DFT results

MACE-MPA-0 (machine-learned potential) run on rhombohedral ordered Ga0.6In0.4N (R-3m) finished: G_Hill = 95.60 GPa, polycrystalline Young's modulus (Hill) = 245.2 GPa, elastic stiffness constant C11 = 329.7 GPa, elastic stiffness constant C12 = 134.5 GPa, elastic stiffness constant C13 = 96.19 GPa, elastic stiffness constant C33 = 379.8 GPa
r2SCAN meta-GGA run on FeSi-type RuSi (P213) finished: G_Hill = 113.6 GPa, polycrystalline Young's modulus (Hill) = 291.1 GPa, elastic stiffness constant C11 = 323.6 GPa, elastic stiffness constant C12 = 171.2 GPa, elastic stiffness constant C44 = 148.5 GPa
MACE-MPA-0 (machine-learned potential) run on rhombohedral CdB2HfO6 (R-3) finished: G_Hill = 56.51 GPa, polycrystalline Young's modulus (Hill) = 147.3 GPa, elastic stiffness constant C11 = 259.7 GPa, elastic stiffness constant C12 = 99.72 GPa, elastic stiffness constant C13 = 78.13 GPa, elastic stiffness constant C33 = 146.9 GPa
DFT-LDA run on NaTaSO2 (P4/mmm) finished: G_Hill = 90.53 GPa, polycrystalline Young's modulus (Hill) = 228.8 GPa, elastic stiffness constant C11 = 460.5 GPa, elastic stiffness constant C12 = 71.70 GPa, elastic stiffness constant C13 = 40.04 GPa
SevenNet-0 (machine-learned potential) run on tetragonal BeZnS2 (I-42d) finished: G_Hill = 38.41 GPa, polycrystalline Young's modulus (Hill) = 98.60 GPa, elastic stiffness constant C11 = 112.2 GPa, elastic stiffness constant C12 = 58.99 GPa, elastic stiffness constant C13 = 58.25 GPa, elastic stiffness constant C33 = 108.3 GPa
SevenNet-l3i5 (machine-learned potential) run on tetragonal InNaO (P4/mmm) finished: G_Hill = 35.40 GPa, polycrystalline Young's modulus (Hill) = 80.61 GPa, elastic stiffness constant C11 = 86.62 GPa, elastic stiffness constant C12 = 24.76 GPa, elastic stiffness constant C13 = -10.19 GPa, elastic stiffness constant C33 = 154.9 GPa
DFT (PBEsol) run on delafossite CuInO2 (R-3m) finished: G_Hill = 36.78 GPa, polycrystalline Young's modulus (Hill) = 101.2 GPa, elastic stiffness constant C11 = 179.1 GPa, elastic stiffness constant C12 = 79.13 GPa, elastic stiffness constant C13 = 108.9 GPa
r2SCAN meta-GGA run on rhombohedral ordered Sn0.8Si0.2 (R-3m) finished: G_Hill = 28.28 GPa, polycrystalline Young's modulus (Hill) = 71.08 GPa, elastic stiffness constant C11 = 88.34 GPa, elastic stiffness constant C12 = 31.56 GPa, elastic stiffness constant C13 = 24.68 GPa, elastic stiffness constant C33 = 99.60 GPa